Calculated properties

amorphous indium-gallium oxide (1:2 In:Ga), O atom (bonded to 2 In and 1 Ga; 3.97 Å from the defect) at an O vacancy (charge +2; the missing O was bonded to 2 In and 1 Ga; nearest metals In at 2.1 Å, Ga at 2.2 Å, In at 2.5 Å, In at 2.9 Å and In at 3.1 Å)
functional: r²SCAN
remark: not checked against measurements; a learned potential made the glass; includes a lasting rearrangement of the glass; without the cell's charged background, about 0.2 eV higher per unit of positive charge; with the core hole its sign may differ
initial-state O 1s binding-energy shift (relative to its element's mean in the defect-free film): -0.25 eV
initial-state O 1s binding-energy shift (relative to the same atom without the defect): -0.20 eV

amorphous In-Ga-Zn oxide (In:Ga:Zn = 3:1:1), O atom (bonded to 2 In and 1 Ga; 3.90 Å from the defect) at an O vacancy (charge +2; the missing O was bonded to 2 In and 2 Zn; nearest metals Zn at 2.2 Å, In at 2.5 Å, Zn at 2.6 Å, In at 2.7 Å and Zn at 3.6 Å)
functional: r²SCAN
remark: not checked against measurements; a learned potential made the glass; without the cell's charged background, about 0.2 eV higher per unit of positive charge; with the core hole its sign may differ
initial-state O 1s binding-energy shift (relative to its element's mean in the defect-free film): 0.39 eV
initial-state O 1s binding-energy shift (relative to the same atom without the defect): 0.01 eV

amorphous indium-gallium oxide (2:1 In:Ga), O atom (bonded to 3 In and 1 Ga; 3.61 Å from the defect) at interstitial H (charge +1; as a hydroxyl; nearest metals Ga at 2.4 Å, In at 2.6 Å, Ga at 2.9 Å, In at 2.9 Å and In at 3.1 Å)
functional: r²SCAN
remark: not checked against measurements; a learned potential made the glass; without the cell's charged background, about 0.2 eV higher per unit of positive charge; with the core hole its sign may differ
initial-state O 1s binding-energy shift (relative to its element's mean in the defect-free film): 0.52 eV
initial-state O 1s binding-energy shift (relative to the same atom without the defect): 0.34 eV

amorphous indium-zinc oxide (1:3 In:Zn), O atom (bonded to 1 In and 3 Zn; 3.16 Å from the defect) at an O vacancy with one H 3.9 Å away (charge -1; as H on metal; the missing O was bonded to 1 In and 3 Zn; the metals nearest to the vacant site are Zn at 1.5 Å, Zn at 1.7 Å, Zn at 1.8 Å, Zn at 2.6 Å and Zn at 2.9 Å)
functional: r²SCAN
remark: not checked against measurements; a learned potential made the glass; metals trap two of the electrons, and in HSE06 such forms are almost never as stable as charge +1; without the cell's charged background, about 0.2 eV higher per unit of positive charge; with the core hole its sign may differ
initial-state O 1s binding-energy shift (relative to its element's mean in the defect-free film): -0.18 eV
initial-state O 1s binding-energy shift (relative to the same atom without the defect): 0.24 eV

amorphous In-Zn oxide (In:Zn = 2:1), O atom (bonded to 2 In and 2 Zn; 3.13 Å from the defect) at an O vacancy holding one H (charge +1; as H on metal; the missing O was bonded to 3 In and 1 Zn; nearest metals In at 2.1 Å, Zn at 2.4 Å, In at 2.6 Å, In at 2.7 Å and In at 3.0 Å)
functional: r²SCAN
remark: not checked against measurements; a learned potential made the glass; includes a lasting rearrangement of the glass; without the cell's charged background, about 0.2 eV higher per unit of positive charge; with the core hole its sign may differ
initial-state O 1s binding-energy shift (relative to its element's mean in the defect-free film): 0.24 eV
initial-state O 1s binding-energy shift (relative to the same atom without the defect): 0.03 eV

amorphous indium-zinc oxide (5:1 In:Zn), O atom (bonded to 3 In; 2.98 Å from the defect) at an O vacancy with one H 3.7 Å away (charge -1; as H on metal; the missing O was bonded to 3 In; the metals nearest to the vacant site are In at 1.9 Å, In at 2.0 Å, In at 2.4 Å, In at 2.7 Å and Zn at 4.0 Å)
functional: r²SCAN
remark: not checked against measurements; a learned potential made the glass; the structure isn't a minimum in HSE06; it may ionize in a larger cell; metals trap two of the electrons, and in HSE06 such forms are almost never as stable as charge +1; without the cell's charged background, about 0.2 eV higher per unit of positive charge; with the core hole its sign may differ
initial-state O 1s binding-energy shift (relative to its element's mean in the defect-free film): -0.34 eV
initial-state O 1s binding-energy shift (relative to the same atom without the defect): 0.10 eV

a-InGaZnO (In:Ga:Zn = 1:4:1), O atom (bonded to 2 Ga and 2 Zn; 2.94 Å from the defect) at interstitial H (charge +1; as a hydroxyl; nearest metals Zn at 2.4 Å, In at 2.7 Å, In at 2.8 Å, Zn at 2.9 Å and Ga at 3.2 Å)
functional: r²SCAN
remark: not checked against measurements; a learned potential made the glass; without the cell's charged background, about 0.2 eV higher per unit of positive charge; with the core hole its sign may differ
initial-state O 1s binding-energy shift (relative to its element's mean in the defect-free film): 0.55 eV
initial-state O 1s binding-energy shift (relative to the same atom without the defect): 0.18 eV

a-InGaZnO (In:Ga:Zn = 2:1:3), O atom (bonded to 2 In and 1 Ga; 3.76 Å from the defect) at interstitial H (charge +1; as a hydroxyl; nearest metals Ga at 2.4 Å, Zn at 2.6 Å, Zn at 2.7 Å, In at 2.7 Å and Ga at 3.0 Å)
functional: r²SCAN
remark: not checked against measurements; a learned potential made the glass; without the cell's charged background, about 0.2 eV higher per unit of positive charge; with the core hole its sign may differ
initial-state O 1s binding-energy shift (relative to its element's mean in the defect-free film): -0.26 eV
initial-state O 1s binding-energy shift (relative to the same atom without the defect): 0.13 eV

amorphous In-Ga-Zn oxide (In:Ga:Zn = 2:3:1), O atom (bonded to 2 In and 1 Ga; to 2 In, 1 Ga and 1 Zn without the defect; 2.84 Å from the defect) at an O vacancy holding one H (charge -1; as H on metal; the missing O was bonded to 2 In, 1 Ga and 1 Zn; nearest metals In at 1.7 Å, Zn at 2.2 Å, Ga at 2.3 Å, In at 3.1 Å and Ga at 3.4 Å)
functional: r²SCAN
remark: not checked against measurements; a learned potential made the glass; it may ionize in a larger cell; metals trap two of the electrons, and in HSE06 such forms are almost never as stable as charge +1; without the cell's charged background, about 0.2 eV higher per unit of positive charge; with the core hole its sign may differ
initial-state O 1s binding-energy shift (relative to its element's mean in the defect-free film): 0.14 eV
initial-state O 1s binding-energy shift (relative to the same atom without the defect): -0.05 eV

amorphous indium-gallium oxide (1:5 In:Ga), O atom (bonded to 3 Ga; 3.61 Å from the defect) at interstitial H (charge -1; as H on metal; nearest metals Ga at 1.7 Å, Ga at 1.8 Å, Ga at 2.7 Å, Ga at 3.2 Å and Ga at 3.2 Å)
functional: r²SCAN
remark: not checked against measurements; a learned potential made the glass; usually not the lowest form at this charge; without the cell's charged background, about 0.2 eV higher per unit of positive charge; with the core hole its sign may differ
initial-state O 1s binding-energy shift (relative to its element's mean in the defect-free film): 0.24 eV
initial-state O 1s binding-energy shift (relative to the same atom without the defect): -0.18 eV

a-InGaZnO (In:Ga:Zn = 3:2:1), O atom (bonded to 2 In and 1 Ga; 3.04 Å from the defect) at an O vacancy holding one H (charge +1; as H on metal; the missing O was bonded to 1 Ga and 3 Zn; nearest metals Ga at 1.8 Å, Zn at 2.1 Å, Zn at 2.4 Å, Zn at 2.5 Å and In at 3.2 Å)
functional: r²SCAN
remark: not checked against measurements; a learned potential made the glass; without the cell's charged background, about 0.2 eV higher per unit of positive charge; with the core hole its sign may differ
initial-state O 1s binding-energy shift (relative to its element's mean in the defect-free film): -0.21 eV
initial-state O 1s binding-energy shift (relative to the same atom without the defect): -0.04 eV